Calculated properties

Within r2SCAN meta-GGA, Mo substituting for Sc in AlB2-type ScB2 [P6/mmm] (1 in 18) is found to have a ΔE_sub of 0.26 eV. Within optPBE-vdW, a Ni-on-Al substitution in Al4CoFe2 [I4/mmm] (1/16 substitution) (remark: doubtful: it includes the strain energy of another functional's geometry) is found to have a ΔE_sub of 1.47 eV. A Cd-on-Zn substitution in InZnIrBa [R3m] (1/8 substitution) was studied in N12 (remark: doubtful: it includes the strain energy of another functional's geometry), where its ΔE_sub equals 0.46 eV. Within r2SCAN meta-GGA, P substituting for N (site 3 of 6) in ZrTiN2 [P4mm] (1 in 24) is found to have a ΔE_sub of 4.39 eV.